DFT results

DD-RSH-CAM gives BaCaAg2Te2F2 [P4mm] (at 1 GPa) a calculated bandgap energy of 2.73 eV.
N12 gives Mg4ZnCdO6 [C2/m] a mean clamped-ion dielectric constant of 3.724 and a polarization-averaged long-wavelength refractive index of 1.930.
r2SCAN meta-GGA gives Li2AgBiCl6 [R3] a low-frequency dielectric constant of 13.0.
SevenNet-0 (machine-learned potential) predicts that tetragonal Rb4OBrI [I4mm, no. 107] has a formation energy of -1.43 eV per atom.
GGA-PBEsol gives orthorhombic GaIr [Pnma, no. 62] (remark: without LO-TO splitting) a highest-frequency Γ mode without LO–TO splitting of 258 1/cm.
mBEEF gives hexagonal ZnAg5 [P-6m2, no. 187] a DOS near EF (about ±0.2 eV) of 0.283 states/eV per atom.
r2SCAN+D3(BJ) predicts that PtPdSe4 [C2/m] has an a-axis length of 11.90 Å, a lattice parameter b of 3.744 Å, a unit cell dimension c of 6.484 Å, a ρ of 8.456 g/cm^3, a mean nearest-neighbour (NN) spacing of 2.512 Å and a conventional-cell β of 123.0 degrees.
GGA-PBEsol predicts that trigonal AlGa2N2Sb [P3m1, no. 156] (remark: without LO-TO splitting) has a highest-frequency Γ mode without LO–TO splitting of 651 1/cm.
r2SCAN+D3(BJ) predicts that Rb3AuI2 [I4/mmm] has a cell volume per atom of 46.7 Å³/atom.
r2SCAN meta-GGA predicts that tetragonal CuZnCaGe2 [I-4m2, no. 119] has a ρ0 × λ (∥ c) of 24.55 10⁻¹⁶ Ω m².
HSE06 hybrid DFT gives tetragonal GaCdPt2 [P4/mmm, no. 123] a DOS near EF (about ±0.2 eV) of 0.213 states/eV per atom, a Fermi velocity averaged over the Fermi surface of 9.586 10⁵ m/s, an arithmetic mean of the Voigt and Reuss shear moduli of 46.50 GPa, a Hill-averaged Young's modulus of 127.6 GPa, a c11 of 236.3 GPa and a c12 of 105.2 GPa.
r2SCAN+rVV10 predicts that tetragonal MnLuNO [P4/mmm, no. 123] (remark: not the ground state) has a formation energy of -2.07 eV per atom.
GGA-PBEsol predicts that monoclinic ThAg2K2S4 [C2/m, no. 12] (+0.8% uniaxial strain along [100]) has a strain energy Es of 0.361 meV per atom and a σ_uniaxial (tensile > 0) of 0.597 GPa.
r2SCAN meta-GGA gives tetragonal Al2Se2Te [I41md, no. 109] (-4.5% uniaxial strain along [100]) a strain energy Es of 11.51 meV per atom and a σ_uniaxial (tensile > 0) of -2.885 GPa.
r2SCAN meta-GGA predicts that monoclinic Cu2SiS3 [Cc] (+3.6% uniaxial strain along [001]) has a min. optical phonon freq. at Γ (imag. as negative) of 73.14 1/cm.
r2SCAN meta-GGA predicts that cubic RuMo [Pm-3m, no. 221] (remark: doubtful) has a cell volume per atom of 15.0 Å³/atom.